Simulation summary

With transition-state theory on r2SCAN+rVV10, we obtain for the reaction Si-CH3 + H2S → Si-SH + CH4 of one molecule with one Si-CH3 bond in methylated silica glass (SiCOH) with three Si atoms for every two methyl groups (simulation cell Si27C18O45H54) (at one 1.84 Å bond picked as typical, with the attacked Si bonded to 3 O and 1 C, and the leaving C to 3 H and 1 Si at angles of 111°, 111° and 111° to the bond) (remark: not checked against measurements; the glass is a bond-switching model; no tunnelling or back reaction) a log10 of the prefactor in s⁻¹ (including the zero-point term, 900 °C) of 12.7.
Calculations on Mn on Ga's site in zinc-blende GaAs in F-43m (net spin 4 μB at charge 0 and 5 μB at charge -1) with DD-r2SCAN (remark: depends on the cell's size; such barriers missed their lab check, and real ones can be far lower) yield a Marcus capture barrier (hole capture at charge -1) of 0.14 eV.